Computed values

At the DD-PBE0 on HSE06 geometries level, the O interstitial (O_i) in beta-trisilicon tetranitride (charge -1, spin 1/2, about Cs symmetry, nucleus: N with 3 Si at 1.74 to 1.75 Å, 2.5 Å from the atom with the most spin) (remark: this charge is never the stable one) shows an isotropic hyperfine parameter A_iso of ¹⁴N of 6.16 MHz, a nitrogen-14 anisotropic hyperfine parameter (A∥ − a)/2 of 3.68 MHz, a ¹⁴N nuclear quadrupole coupling constant of -2.37 MHz and a local spin population from Voronoi analysis of 0.060 electrons.